Task: estimate the rev-vdW-DF2 result for the surface reaction CH₂NCH₂_ads → CH₂N_ads + CH₂_ads at the N/Ti-terminated (100) surface of TiN.
Answer: d(C–N) at the transition state for the bond being cleaved 2.32 Å, absolute value of the transition-state imaginary frequency, frozen slab 303 cm^-1, total net Bader charge of the adsorbed species in the TS geometry -0.94 e and zero-point energy correction to the forward activation energy -0.15 eV